DFT results

At the DFT (LDA) level, ordered HgSe0.25S0.75 (Pm) (remark: doubtful: it includes the strain energy of another functional's geometry) shows an energy of mixing from HgS and HgSe in the Pnma structure of 5.202 meV/atom.